Q: What does r2SCAN give for orthorhombic Cu3Zn3Ga (Cmmm, no. 65)?
A: The field gradient Vzz (Ga) is -5.00 ×10²¹ V/m², the field gradient's asymmetry (Ga) is 0.84, the quadrupole coupling size (Ga) is 20.7 MHz and the highest NQR line (Ga) is 11.5 MHz.

Task: estimate the r2SCAN+rVV10 result for monoclinic K2LaUTe4 (P2/m, no. 10).
Answer: electrons per atom (filled shells, K 3p) 6.0, band centre from the valence band top (filled shells, K 3p) -14.82 eV, electrons per atom (filled shells, La 5d) 1.8, electrons per atom (filled shells, La 4f) 0.2, band centre from the valence band top (filled shells, La 4f) -2.16 eV and electrons per atom (filled shells, U 6d) 1.9